Simulation summary

Compound; Symmetry; Case; Functional; Result
Zr3Hg; Pm-3n; wavelength: 633, thickness: 10; DFT (PBEsol); "b* 1; metric chroma (C*) 4; solar-weighted absorptance of a planar surface 32 %; visible light transmittance of a film 10 nm thick 22 %; hyperbolic bandwidth 0.00 eV; polarised reflectance contrast ΔR at 633 nm 0 points"
TlCrGeS4; P2/m; -; DFT (r2SCAN); "largest atomic magnetic moment 2.68 μ_B; magnetization 0.00 T; energy of the lowest non-ferromagnetic order relative to the ferromagnetic state -36 meV per magnetic atom"
BPS4; I222; -; DFT (r2SCAN); "highest hole effective mass in any crystal direction 7.27 m_e; splitting between the top two valence bands at the VBM 1.23 eV; smallest direct gap between the first and second conduction bands near the band edge 0.78 eV; closest approach in energy of the top valence band to the next lower band around the VBM 0.78 eV"
K3SbS4; R3c; -; hybrid DFT (HSE06); "calculated E_g (direct) 3.36 eV; calculated E_gap with SO coupling 3.35 eV"
CaI2·2H2O; C2/m; -; hybrid DFT (HSE06); calculated E_g (direct) 5.19 eV
SnNbS4; P-3m1; -; DFT (r2SCAN); "hyperbolic bandwidth 0.00 eV; metric chroma (C*) 5; L* value 56; a* -3; b* 4; minimum plasma frequency over polarization directions 0.14 eV"
AlI3; Pnma; -; r²SCAN+rVV10; net magnetization 0.0 μB/atom
Mg4Tl3Ge4; C2/m; -; DFT (r2SCAN); "ρ 6.49 g/cm3; ΔE vs. competing phases 263 meV atom⁻¹; atomization energy per atom 2.53 eV atom⁻¹; electronic density of states at the Fermi level N(E_F) 0.35 per eV per atom"
CuAlAsI; Pmm2; -; a calculation of effective masses (r²SCAN on HSE06's structure, without spin-orbit coupling); "average hole effective mass 0.59 m_e; electron density-of-states effective mass 0.25 m_e; lightest principal electron mass 0.22 m_e; effective electron mass m_n* in the direction of largest mass 0.37 m_e; energy of the next band above the CBM at the same k-point, relative to the CBM 1.94 eV; hole density-of-states effective mass 1.52 m_e"
Sr3AsCl3; Pm-3m; -; hybrid DFT (HSE06); calculated bandgap energy 2.5 eV
Ti2SiH; I4/mcm; -; DFT (r2SCAN); ΔH_f -0.8 eV atom⁻¹
TaWO5(OH); P1; -; r²SCAN+rVV10; "ρ 7.39 g/cm3; ΔE vs. competing phases 21 meV atom⁻¹; atomization energy per atom 6.43 eV atom⁻¹"
Tl2Po2O5; I-4m2; -; DFT (r2SCAN); optical permittivity ε_opt 6.61
HgAs2O6; P-31m; -; hybrid DFT (HSE06); "calculated E_g (direct) 3.54 eV; ρ 7.19 g/cm3; ΔE vs. competing phases -42 meV atom⁻¹"
NaGaI2; Cmcm; -; r²SCAN+rVV10; net magnetization 0.0 μB/atom
TiNiP; Pnma; -; DFT (r2SCAN); ΔH_f -1.1 eV atom⁻¹